[PBEsol ΔSCF on r2SCAN+rVV10 geometries] hydroxylated α-Al₂O₃(0001) (15.3 bridging OH/nm²), F atom (bonded to W) of intact adsorbed WF6, 0.73 nm⁻² coverage (remark: its lab check passed, but had no case like this; a bond of the surface opens; less sure, as electrons probably drifted into a level that the hole pulls down): fluorine 1s ionisation energy referred to the adsorbate-free surface's vacuum level after calibration against a single measured line = 689.90 eV
[r2SCAN ΔSCF on r2SCAN+rVV10 geometries] surface-hydroxylated m-HfO₂(1̄11) (2.3 OH_t and 2.3 OH_br per nm²), F atom (bonded to W; F-W 1.84 Å; one of 2 alike) of intact adsorbed WF6, 0.76 nm⁻² coverage (remark: its lab check passed, but had no case like this): fluorine 1s ionisation energy referred to the adsorbate-free surface's vacuum level after calibration against a single measured line = 690.34 eV
[r2SCAN ΔSCF on r2SCAN+rVV10 geometries] clean CoSi₂(111) surface with Si–Co–Si trilayer termination, F atom (bonded to C; F-C 1.37 Å; one of 4 alike) of intact adsorbed hexafluorobutadiene, 0.91 nm⁻² coverage (remark: its lab check passed, but had no case like this; at best metastable, as a reacted form is lower): F 1s core-level binding energy (CLBE, Fermi-level reference, aligned to one measured peak) = 685.86 eV
[PBEsol ΔSCF on r2SCAN+rVV10 geometries] SiO₂ (amorphous, 4.1 surface OH per nm²), F atom (in a molecule with no bond to the surface; bonded to C; one of 3 alike) of intact adsorbed CF3COOH, 0.69 nm⁻² coverage (remark: its lab check passed, but had no case like this; one small patch, and a learned potential made the glass; the surface is metastable, as it has a lower form): fluorine 1s ionisation energy referred to the adsorbate-free surface's vacuum level after calibration against a single measured line = 693.70 eV